Wulff-shaped particle of cubic (Fm-3m) HfO2, bare, from bulk and surface energies alone by PBEsol on r2SCAN+rVV10 geometries (remark: the same calculation in r2SCAN+rVV10 missed its lab check; rests on films that keep their phase only while their symmetry is held; rough under about 2 nm) -> equivalent sphere diameter below which it is more stable than the monoclinic (P21/c) phase (at that phase's density) 1.9 nm
Wulff-shaped particle of cubic P-43m ZrO2, bare, from bulk and surface energies alone by LDA on r2SCAN+rVV10 geometries (remark: the same calculation in r2SCAN+rVV10 missed its lab check; rests on films that keep their phase only while their symmetry is held; rough under about 2 nm) -> equivalent sphere diameter below which it is more stable than the monoclinic (P21/c) phase (at that phase's density) 0.73 nm